Simulation summary

We ran HSE06 hybrid DFT on the Gd_Si defect in zircon-type ZrSiO₄ (remark: the carriers may be the host's own; a charge may not be stable; the host's gap may be too narrow; not checked against measurements; 4f levels left out) and found that its transition level above valence band (+3/+2) is 0.33 eV and its transition level below conduction band (+3/+2) is 6.11 eV.
When gaseous SeEt2⁻ (doublet, in loosely held pieces, anion of: diethylselenium) is calculated with ωB97X-D3(BJ) (remark: the ion is at best metastable), the zero-point energy is 3.419 eV.
We ran RPBE on rescaled PBEsol geometries on the close-packed ledge of type B (triangular microfacet) on the (111) surface, N-terminated, of cubic titanium nitride in Fm-3m, no. 225 (unreconstructed single-layer step, vicinal (553) surface, terrace width 11.2 Å, second most stable edge termination in PBEsol at mid-range chemical potentials, lowest-coordinated atom N (CN 2), 0.33 excess N atoms per period relative to bulk and terraces) (remark: such dipoles came out smaller than the few measured ones) and found that its step dipole moment per period (positive if it lowers the work function) is -0.184 D.
When the splitting of surface-bound NH₃ into surface-bound NH₂ and H on the ruthenium (0001) surface already carrying 1.3 ethylcyclopentadienyl ligands per square nanometer (lateral cell area: 1.59 nm²) is calculated with r2SCAN+rVV10//rev-vdW-DF2 (remark: the same calculation in rev-vdW-DF2 missed its lab check on clean surfaces' barriers; the clean surface's cell may differ in width), the energy of the transition state less that on the clean surface, both relative to the gas is 0.28 eV.
When a surface O atom (bonded to Ga, and to Si of the adsorbate; 0.4 Å above the adsorbate-free surface's top heavy atom) beside reacted trisilylamine (split into H8NSi3 (on O and Zn) and H (on Ga)) on bare, unpassivated amorphous InGaZnO₄ (surface coverage 0.86 nm⁻²) is calculated with HSE06 ΔSCF on r2SCAN+rVV10 geometries (remark: its lab check passed, but had no case like this; one small patch, and a learned potential made the glass; other products may be lower), the core-level O 1s binding energy (from the vacuum level of the adsorbate-free surface, calibrated to one measured line) is 537.19 eV and the core-level O 1s binding-energy shift (relative to the substrate's own line) is 1.14 eV.
When the reaction Si-N + NH3 → Si-NH2 + H-N of one molecule with one Si-N bond in hydrogenated amorphous SiCN with 21 atomic percent hydrogen (simulated as Si₄₆N₃₂C₂₆H₂₈) (at one 1.73 Å bond picked as typical, with the attacked Si bonded to 1 H, 2 N and 1 C, and the leaving N to 3 Si at angles of 123° and 126° to the bond, with the molecule beside it, before it reacts) is calculated with r2SCAN+rVV10 (remark: the glass is a bond-switching model; other bonds change too), the distance from the attacked Si to the leaving N is 1.76 Å, the distance from the attacked Si to the molecule's N is 2.73 Å, the distance from the molecule's N to the transferred H is 1.03 Å and the distance from the leaving N to the transferred H is 1.81 Å.
When the H₂* + Cl* → HCl* + H* step on the Si-terminated (110) facet of Mo₃Si is calculated with optB88-vdW//rev-vdW-DF2 (remark: the same calculation in rev-vdW-DF2 missed its lab check; the top lies below the separated reactants or products), the activation barrier from the separately adsorbed reactants is 0.99 eV.
When N(CH₃)₂* → CH₃NCH₂* + H* on Al/Co-terminated CoAl(110) is calculated with RPBE//rev-vdW-DF2, the activation barrier from the adsorbed reactant is 0.38 eV.
When the reaction [C2H3O2]* + Ru(tmm)(CO)3 → [C2H3O2]Ru(tmm)(CO)2* + CO (Ru(tmm)(CO)3 = tricarbonyl(trimethylenemethane)ruthenium) at a full inhibitor layer of acetic acid (bound by AcOH + OH* → C2H3O2* + H2O; 4.5 per nm²) on hydroxylated monoclinic ZrO₂ (-111) surface with a bridging OH density of 4.5 nm⁻² (10 Pa gas pressure, 1.33 nm² cell) is calculated with transition-state theory on optB88-vdW//r2SCAN+rVV10 (remark: not checked against measurements; with estimated vibrations), the log10 of the net rate per site in s⁻¹, ignoring competing reactions (150 °C) is -15.1, the log10 of the net rate per site in s⁻¹, ignoring competing reactions (250 °C) is -12.4 and the log10 of the net rate per site in s⁻¹, ignoring competing reactions (350 °C) is -10.5.
We ran RPBE ΔSCF on r2SCAN+rVV10 geometries on an N atom (bonded to H and 2 Si, and to Mo of the surface) of intact adsorbed SiMe3(NHSiMe3) on bare Mo(110) (coverage 0.89 per nm²) (remark: not checked against measurements) and found that its core-level N 1s binding-energy shift (relative to N bonded to H and 2 Si in gaseous SiMe3(NHSiMe3), after adding the adsorbate-free surface's work function) is -0.12 eV.
When a Cl atom (in AlCl2; bonded to Al; accepting 3 H bonds from N; one of 2 alike) of the adsorbed product of the step N-H* + AlCl3 → N-AlCl2* + HCl on AlN(10-10), with one NH2 on each top Al and one H on each top N (coverage 1.08 per nm²) is calculated with PBEsol ΔSCF on r2SCAN+rVV10 geometries (remark: its lab check passed, but had no case like this; the product may have lower forms), the core-level Cl 2p3/2 binding energy (from the vacuum level of the adsorbate-free surface, calibrated to one measured line) is 203.51 eV.
We ran r2SCAN+rVV10//rev-vdW-DF2 on the reaction Al(CH3)Cl* → AlCl* + CH3* on Al-terminated Al3Ti(110) (remark: the same calculation in rev-vdW-DF2 missed its lab check; the top lies below the separated reactants or products) and found that its activation barrier from the adsorbed reactant is 0.44 eV.
When the reaction [C4H9S]* + Ru(EtCp)2 → EtCp* + [C4H9S]Ru(EtCp) (Ru(EtCp)2 = bis(ethylcyclopentadienyl)ruthenium) at a full inhibitor layer of butanethiol (bound by BuSH + OH* → C4H9S* + H2O; 3.3 per nm²), less one molecule per cell, on amorphous HfO₂ with 6.7×10¹⁴ OH/cm² (10 Pa gas pressure, 1.19 nm² cell) is calculated with transition-state theory on optB88-vdW//r2SCAN+rVV10 (remark: not checked against measurements; a lower path may exist; from a constrained structure, not a true saddle; one patch of a glass that a learned potential made; the constraint may raise the top; the separated products may be too high; the true top may be higher; with estimated vibrations), the log10 of the net rate per site in s⁻¹, ignoring competing reactions (150 °C) is -33.6, the log10 of the net rate per site in s⁻¹, ignoring competing reactions (250 °C) is -27.0 and the log10 of the net rate per site in s⁻¹, ignoring competing reactions (350 °C) is -23.0.
We ran a mean-field microkinetic model on optB88-vdW//rev-vdW-DF2 (worse than guessing on published processes) on two-step iridium thermal ALD on an Ir(111) substrate with an IrF₆–AlH₃(N(CH₃)₃) pulse sequence (doses: 10 Pa for 2 s then 100 Pa for 10 s, with 5 s purges) (remark: this model missed its lab check; no growth of Ir, with solid AlF3 favoured; that may be false, as this functional puts deposition too far uphill) and found that its net Ir growth per cycle (100 °C) is 0.00 atoms/nm².
When the ionizing electron–Mo(PH₃) collision yielding PH₃⁺ + Mo + 2e in the gas phase is calculated with ωB97M-V//ωB97X-D3(BJ) (remark: not checked against measurements; a species has a lower, rearranged form), the thermochemical threshold energy at 0 K is 9.97 eV.
When Ge-Si bond oxidation in SiGe (modeled as a GeH(GeH₃)(SiH₃)-SiH₃ cluster) by peracetic acid (PAA) in aqueous solution (3 extra explicit waters, c(etchant) = 1 mol/L, oxidation in one step) is calculated with LC-ωPBE-D3(BJ)/SMD//B3LYP-D4 (remark: this method missed its lab check; ωB97M-V's barriers for Ge and SiGe are far above those from measured etch rates), the Gibbs energy barrier at 25 °C (largest rise from the reactants or any minimum reached first) is 128.1 kJ/mol and the log10 of the Eyring rate per bond in s⁻¹ (25 °C, 1 mol/L of etchant) is -9.6.